First-principles data

rhombohedral Sn2SrBaF12 (space group R-3m, #166) | PET-MAD-S 1.6 (machine-learned potential) | formation energy -3.36 eV per atom
orthorhombic Hg2MgSSe2 (space group Cmc21, #36), (0 1 0) face, slab thickness = 10.9 Å | GGA-PBEsol | electron affinity 4.66 eV
C40 chromium disilicide, point defect Pt_Si, 1 out of 18 | r²SCAN | lattice constant a 4.430 Å | lattice constant c 6.289 Å | mean distance from the doped site to its 10 nearest neighbours 2.552 Å | change in volume per atom 2.478 %
CdMg2HgS3Se (space group Amm2) | r²SCAN | density 4.464 g/cm³ | mean distance to the nearest neighbour 2.495 Å | lattice constant a 4.147 Å | lattice constant b 8.311 Å | lattice constant c 11.59 Å | mean distance from Hg to its 4 nearest neighbours 2.589 Å
tetragonal RhIr3Ba4Sb4F4 (space group I-42m, #121) | PET-MAD-S 1.6 (machine-learned potential) | bulk modulus 57 GPa
orthorhombic HfTa3O8 (space group Pmmm, #47) | SevenNet-0 (machine-learned potential) | shear modulus (Hill average) 63.47 GPa | Young's modulus (Hill average) 173.2 GPa | highest zone-centre vibration of the computed cell 593.1 cm⁻¹ | Poisson's ratio (Hill average) 0.365 | longitudinal speed of sound in a polycrystal 5.570 km/s | transverse speed of sound in a polycrystal 2.571 km/s
monoclinic In5Zn2Hf4 (space group P2/m, #10) | rVV10 (remark: doubtful: it includes the strain energy of another functional's geometry) | formation energy -0.11 eV per atom
orthorhombic Ag2Au6Ge (space group Cmmm, #65), point defect Au_Ag^×, periodic cell with 27 atoms | GGA-PBEsol (remark: doubtful: the cells may differ in a second way, such as a distortion that only some of them made, so their differences needn't come from the stated change) | density of states within about 0.4 eV of the Fermi level 0.308 states/eV per atom
Mg2RuH6 (space group Fm-3m), neutral H vacancy, 72-atom cell | GGA-PBEsol | net spin moment of the cell 1 μB | largest spin moment on one atom 0.129 μB
stannite copper zinc tin sulfide | LDA+U | calculated widest gap near the Fermi level 0.315 eV | calculated gap between filled and empty levels 0.315 eV
tetragonal IrSrGe3 (space group I4mm, #107), (1 0 0) face, slab thickness = 13.3 Å | GGA-PBEsol | work function 3.95 eV
L12-ordered PtFe3, point defect Ru_Fe, 1 out of 24 | GGA-PBEsol | density of states within about 0.4 eV of the Fermi level 1.271 states/eV per atom | spin polarisation near the Fermi level -17.27 % | net spin moment of the cell 59.87 μB | largest spin moment on one atom 2.688 μB